DFT results

We ran r2SCAN on LaCu9Zn2 (I41/amd) and found that its ρ is 8.35 g/cc, its decomposition energy (negative if stable) is 22 meV/atom, its E_coh per atom is 3.60 eV atom⁻¹ and its density of states at the Fermi energy is 0.45 per eV per atom.
When epsilon-Al8Fe5 is calculated with r2SCAN, the ρ is 4.81 g/cc, the decomposition energy (negative if stable) is 46 meV/atom, the E_coh per atom is 4.21 eV atom⁻¹ and the density of states at the Fermi energy is 0.39 per eV per atom.